ωB97M-V//ωB97X-D3(BJ) run on gas-phase dissociation SnCp2⁻ (rearranged) → SnCp + Cp⁻ (remark: not checked against measurements) finished: fragmentation energy at 0 K = 1.30 eV
ωB97M-V//ωB97X-D3(BJ) run on gas-phase dissociation Rh(EtCp)(cod)⁻ → Rh(cod) + EtCp⁻, cod: 1,5-cyclooctadiene (remark: not checked against measurements; the ion is at best metastable) finished: fragmentation energy at 0 K = 2.00 eV
ωB97M-V//ωB97X-D3(BJ) run on the gas-phase dissociation LuI3⁻ → LuI2⁻ + I (remark: not checked against measurements) finished: fragmentation energy at 0 K = 3.39 eV
ωB97M-V//ωB97X-D3(BJ) run on gas-phase decomposition of the SbO(OH)2⁻ anion to OH⁻ and neutral SbO(OH) (remark: not checked against measurements) finished: fragmentation energy at 0 K = 3.56 eV
ωB97M-V//ωB97X-D3(BJ) run on gas-phase dissociation HfCl3(dmp)⁺ → HfCl3 + dmp⁺ (rearranged), dmp: 3-dimethylaminopropyl (remark: not checked against measurements) finished: fragmentation energy at 0 K = 1.13 eV
ωB97M-V//ωB97X-D3(BJ) run on rearranged GaHF2⁺ → GaHF⁺ + F (gas phase) (remark: not checked against measurements) finished: fragmentation energy at 0 K = 3.24 eV
ωB97M-V//ωB97X-D3(BJ) run on the gas-phase dissociation nPrSH⁻ (in loosely held pieces) → CH2CH2SH⁻ (as loosely held pieces) + CH3, parent molecule: 1-propanethiol (remark: not checked against measurements; the ion is at best metastable) finished: fragmentation energy at 0 K = 1.05 eV
ωB97M-V//ωB97X-D3(BJ) run on gas-phase dissociation InCl(NMe2)⁻ → In(NMe2) + Cl⁻ (remark: not checked against measurements) finished: fragmentation energy at 0 K = 1.41 eV
ωB97M-V//ωB97X-D3(BJ) run on loss of O2CH from gas-phase Co(O2CH)2⁺ to form Co(O2CH)⁺ (remark: not checked against measurements) finished: fragmentation energy at 0 K = 2.87 eV
ωB97M-V//ωB97X-D3(BJ) run on the gas-phase dissociation ZnMe(GeH3)⁻ → ZnMe⁻ + GeH3 (remark: not checked against measurements) finished: fragmentation energy at 0 K = 2.11 eV
ωB97M-V//ωB97X-D3(BJ) run on unimolecular decomposition RuCl(CO)⁻ → Cl⁻ + Ru(CO) in vacuum (remark: not checked against measurements) finished: fragmentation energy at 0 K = 2.41 eV
ωB97M-V//ωB97X-D3(BJ) run on unimolecular decomposition BF(NH2)⁻ → F⁻ + B(NH2) in vacuum (remark: not checked against measurements) finished: fragmentation energy at 0 K = 2.61 eV
ωB97M-V//ωB97X-D3(BJ) run on unimolecular decomposition ZrClBr3⁻ → Cl⁻ + ZrBr3 in vacuum (remark: not checked against measurements) finished: fragmentation energy at 0 K = 3.12 eV
ωB97M-V//ωB97X-D3(BJ) run on loss of F⁺ from gas-phase TeF5⁺ leaving neutral TeF4 (remark: not checked against measurements) finished: fragmentation energy at 0 K = 8.35 eV
ωB97M-V//ωB97X-D3(BJ) run on gas-phase dissociation NbF4(NHMe)⁻ → NbF3(NHMe)⁻ + F (remark: not checked against measurements) finished: fragmentation energy at 0 K = 5.98 eV
ωB97M-V//ωB97X-D3(BJ) run on gas-phase cleavage of the parent ion SiHCl3⁺ into the fragment ion SiCl3⁺ and atomic H (remark: not checked against measurements) finished: fragmentation energy at 0 K = 0.37 eV